DFT results

PBEsol run on ordered GaP₀.₈Sb₀.₂ (I-4, #82) finished: ΔE_f = -0.32 eV/atom